{"compound": "α-quartz SiO2(0001) with a geminal silanol surface concentration of 9.7 × 10¹⁴ cm⁻²", "system": "Cl atom (bonded to Zr; one of 4 alike) of intact adsorbed ZrCl4, coverage 0.70 per nm²", "method": "r2SCAN ΔSCF on r2SCAN+rVV10 geometries", "remark": "its lab check passed, but had no case like this", "Cl 2p3/2 BE (vs. E_vac of the adsorbate-free surface, one-point calibration to experiment) [eV]": 204.17}
{"compound": "Cu", "space_group": "Fm-3m", "system": "cleavage through a sheet of Zr on Cu sites in the (111) plane, 4.52 Zr per nm² or 1 per 4 primitive cells of the plane, neutral cell, cut between atomic planes 2.06 Å apart", "method": "RPBE on rescaled r2SCAN geometries", "remark": "not checked against measurements", "ideal work of separation to form two relaxed surfaces [J m-2]": 1.972}